crystal & space group & functional & mean imaginary dielectric constant ε₂ due to interband transitions at wavelengths of 800 to 2500 nm \\
\hline
DyRhBi & P6̄2m & r2SCAN meta-GGA & 25 \\
Rh₆Zn₅Ge & Cmmm & r2SCAN meta-GGA & 16 \\
Ti₄VBi₂ & I4/mcm & r2SCAN meta-GGA & 28 \\
Sr3Pt2Bi4 & C2/m & r²SCAN+rVV10 & 29 \\
Ru₅IrGa₆ & Immm & r2SCAN meta-GGA & 8.1 \\
EuAgBi & P6₃/mmc & r²SCAN+rVV10 & 11 \\
Ca₂Pt₂Bi & C2/c & r2SCAN meta-GGA & 20 \\
ZrRuRhZn & Pmmm & r2SCAN meta-GGA & 27 \\
SrPtBi₂ & Cmmm & r²SCAN+rVV10 & 29 \\
YNb6Sn6 & Immm & r2SCAN meta-GGA & 42 \\
Li3La3InSi2 & P-62m & r2SCAN meta-GGA & 17 \\
Sr₂ZnSi₃ & Fmmm & r2SCAN meta-GGA & 14 \\